Cl$_2$FLa [R3m] by HSE06+D3 => electron band mass 1.26 mₑ
C$_8$H$_{18}$N$_2$O$_4$ [C2/m] by vdW-DF (remark: doubtful) => electron band mass 5.16 mₑ
C11H7N [P21], +1.5% biaxial strain in the (001) plane by r2SCAN+D4 (remark: doubtful: the cell isn't fully relaxed) => electron band mass 3.30 mₑ
C$_7$GeSi$_6$ [Imm2] by r2SCAN (remark: doubtful) => electron band mass 0.29 mₑ
M'-YTaO4 [P2/c], +2.4% shear strain between [010] and [001] by PBEsol => electron band mass 1.64 mₑ
Bi$_2$Cl$_8$Hg$_3$S$_2$ [C2/m], (100) in-plane biaxial strain of +0.8% by r2SCAN+D3(BJ) => electron band mass 1.36 mₑ
C$_{14}$H$_4$S$_{12}$ [P-1], (010) in-plane biaxial strain of +2.4% by HSE06+D3(BJ) => electron band mass 2.62 mₑ
AsBa$_2$CaN [P4/mmm] by TASK => electron band mass 0.26 mₑ